DFT results

GaAlAs₂ (P1), neutral aluminum vacancy (site 1 of 3), 24-atom cell, μi = μi(pure element)
functional: PET-OMat-S (machine-learned potential)
E_form: 3.5 eV

Fe₄Rh₄Ni₅ (P1̄), neutral nickel vacancy (next to 5 Fe, 4 Ni and 3 Rh), 26-atom cell, μi = μi(pure element)
functional: r²SCAN
E_form: 1.8 eV

La2Pt4GeSi3 (P-4m2), neutral La-on-Pt antisite (site 1 of 3), 30-atom cell, from the pure elements
functional: PET-OMat-S (machine-learned potential)
E_form: 2.3 eV

chromium diboride (P6₃/mmc), neutral chromium-on-boron antisite (site 2 of 3), Cr-rich limit, 48-atom supercell
functional: r²SCAN+rVV10
E_form: 5.5 eV

ScPt₉Sn₂ (P4/mmm), neutral platinum vacancy (site 3 of 4), 24-atom cell, μi = μi(pure element)
functional: r²SCAN
E_form: 1.0 eV

ScAl₂N₃ (P6̄m2), neutral nitrogen vacancy (next to 3 Al and 2 Sc), 48-atom cell, μi = μi(pure element)
functional: LDA
remark: doubtful
E_form: 5.0 eV

Y₅AgCu₂ (I4/mcm), neutral interstitial carbon atom, 32-atom cell, μi = μi(pure element)
functional: r²SCAN
E_form: -0.4 eV

MnCoPt₆ (P4/mmm), neutral cobalt vacancy, 32-atom cell, μi = μi(pure element)
functional: PBEsol
remark: not the ground state
E_form: 0.8 eV

MgCdZn₂Te₄ (I4̄), neutral magnesium vacancy, 40-atom cell, μi = μi(pure element)
functional: r²SCAN+rVV10
remark: doubtful
E_form: 3.7 eV

TaNbW₄Mo₂ (P4̄m2), neutral tantalum vacancy, 32-atom cell, μi = μi(pure element)
functional: PET-OMAD-S (machine-learned potential)
E_form: 4.1 eV

NbNi4Al5 (P4/mmm), neutral Ni vacancy (site 1 of 2), 40-atom cell, from the pure elements
functional: PBEsol
E_form: 1.2 eV

SrMgIrGe2 (I-4m2), neutral Ge-on-Ir antisite, 25-atom cell, from the pure elements
functional: PBEsol
E_form: 0.0 eV

Au₉AgIn₂ (P4/mmm), neutral interstitial indium, 24-atom cell, μi = μi(pure element)
functional: r²SCAN+SOC
remark: doubtful: it includes the strain energy of another functional's geometry
E_form: 3.2 eV

Mg2Co3Ga (R-3m), neutral Ga-on-Co antisite, 24-atom cell, from the pure elements
functional: HSE06
remark: doubtful: it includes the strain energy of another functional's geometry
E_form: 0.3 eV

Co₂AlSi (Fm3̄m), neutral silicon-on-cobalt antisite, 32-atom cell, μi = μi(pure element)
functional: r²SCAN+rVV10
E_form: 3.0 eV

Ga₂Al₃As₃Sb₂ (Imm2), neutral aluminum-on-gallium antisite (next to 4 As), 30-atom cell, μi = μi(pure element)
functional: AM05
remark: doubtful: it includes the strain energy of another functional's geometry
E_form: -0.1 eV

W₄Cr₅ (I4/mmm), neutral interstitial oxygen atom, Cr-rich limit, 27-atom supercell
functional: HSE06
remark: doubtful: it includes the strain energy of another functional's geometry
E_form: 1.5 eV

Mg₂Ir₃Zn₃ (Amm2), neutral zinc vacancy (12-fold site), 24-atom cell, μi = μi(pure element)
functional: HSE06
remark: doubtful: it includes the strain energy of another functional's geometry
E_form: 3.0 eV

MgRuNiGa (F4̄3m), neutral nickel-on-ruthenium antisite, 32-atom cell, μi = μi(pure element)
functional: MACE-MPA-0 (machine-learned potential)
E_form: -0.3 eV

Pd2Te3Se (P21), neutral Pd vacancy (next to 2 Se and 4 Te), 24-atom cell, from the pure elements
functional: r²SCAN+rVV10
remark: doubtful
E_form: 0.9 eV

YScAsSe (R3m), neutral yttrium vacancy, 52-atom cell, μi = μi(pure element)
functional: LDA
remark: doubtful: it includes the strain energy of another functional's geometry
E_form: 3.2 eV

Ti4NbNi3Ge4 (Pm), neutral Ni-on-Ti antisite (next to 5 Ge), 24-atom cell, from the pure elements
functional: HSE06
remark: doubtful: it includes the strain energy of another functional's geometry
E_form: 1.6 eV

Sn₂Ge₄SeTe₅ (Pm), neutral interstitial tin, 48-atom cell, μi = μi(pure element)
functional: PBEsol
remark: doubtful
E_form: 0.7 eV

NbWTi₂C₄ (R3̄m), neutral niobium vacancy, 32-atom cell, μi = μi(pure element)
functional: PBEsol
E_form: 6.6 eV

La₂Rh₂Pd₄B (P4/mmm), neutral rhodium vacancy, 36-atom cell, μi = μi(pure element)
functional: PET-MAD-S 1.6 (machine-learned potential)
E_form: 1.6 eV

CaMgSn₆ (P4/mmm), neutral calcium vacancy, 32-atom cell, μi = μi(pure element)
functional: PBEsol
E_form: 1.9 eV

Ba₂Pt₄Ga₃Sn (P4̄m2), neutral interstitial helium atom, 30-atom cell, μi = μi(pure element)
functional: OFR2
remark: doubtful: it includes the strain energy of another functional's geometry
E_form: 1.3 eV

Pd₃Sn (I4/mmm), neutral tin vacancy, Pd-rich limit, 32-atom supercell
functional: OFR2
remark: doubtful: it includes the strain energy of another functional's geometry
E_form: 1.3 eV

PtRh2S4 (I41/amd), neutral Pt-on-Rh antisite, 28-atom cell, from the pure elements
functional: PET-OMAD-S (machine-learned potential)
remark: doubtful: the cell isn't fully relaxed
E_form: 0.2 eV

Ti₆CuAl (P6̄m2), neutral aluminum-on-titanium antisite (site 1 of 2), 24-atom cell, μi = μi(pure element)
functional: PBEsol
E_form: -0.4 eV

MgZrPdAg (F-43m), neutral Mg vacancy, 32-atom cell, from the pure elements
functional: MS-PBEl
remark: doubtful: it includes the strain energy of another functional's geometry
E_form: 2.5 eV

SnZnSeTe (Cm), neutral tellurium vacancy, 36-atom cell, μi = μi(pure element)
functional: PET-OMat-S (machine-learned potential)
remark: doubtful: it includes the strain energy of another functional's geometry
E_form: 0.9 eV